First-principles data

crystal; method; ΔH_f [eV/atom]
phosgenite-type Pb2(CO3)Br2; r2SCAN meta-GGA; -1.35